Sn3PtS6Te2 (space group Cm), neutral Te-site vacancy (V_Te) (next to 1 Pt and 2 Sn), 24-atom cell, from the pure elements by BLYP (remark: doubtful: it includes the strain energy of another functional's geometry) -> E_f 0.3 eV
La2Pd3AgP4 (space group P-4m2), neutral Pd vacancy (4-fold site), 40-atom cell, from the pure elements by optB86b-vdW (remark: doubtful: it includes the strain energy of another functional's geometry) -> E_f 1.3 eV
MgSc2Pd3 (space group P4/mmm), neutral Pd-site vacancy (V_Pd) (next to 6 Pd and 8 Sc), 24-atom cell, from the pure elements by PET-OMAD-S (machine-learned potential) -> E_f 2.2 eV
TaWMo2 (space group Imm2), neutral N interstitial, 36-atom cell, from the pure elements by PET-OMat-S (machine-learned potential) -> E_f -0.1 eV